Computed values

With rev-vdW-DF2, we obtain for an ordered monolayer of the carboxylic acid C13H10O2 (R-COOH → RCOO* + H*, R = biphenyl-4-yl, H* on a surface anion) on pristine (0001) face of the α polymorph of Al₂O₃ (3.41 molecules/nm², 2 per cell) (remark: this kind of calculation missed its lab check; such changes were mostly too negative) a change in work function on coating (the step in the vacuum level, with no band bending) of -1.33 eV.
Calculations on an ordered monolayer of the thiol C12H26S (R-SH → RS* + ½ H2, R = dodecyl) on pristine Rh(111) (4.02 molecules/nm², 1 per cell) with r2SCAN+rVV10 on rev-vdW-DF2 geometries (remark: this kind of calculation missed its lab check; such changes were mostly too negative) yield a change in work function on coating of -1.56 eV.